DFT-PBE predicts that Co3Ag3Cu3In2Pd (#156) (remark: doubtful: it includes the strain energy of another functional's geometry) has an energy of mixing ΔE_mix (reference states: CoAgCuIn and CoAgCuPd, both in space group P3m1) of -27.48 meV atom⁻¹.